Calculated properties

When Ta2N2PI (space group Pc, No. 7) is calculated with PBE+D3(BJ), the first-shell ⟨d⟩ at the I site is 2.815 Å.
We ran PBE+D3(BJ) on AuScI4 (space group C2/m) and found that its first-shell ⟨d⟩ at the I site is 2.893 Å.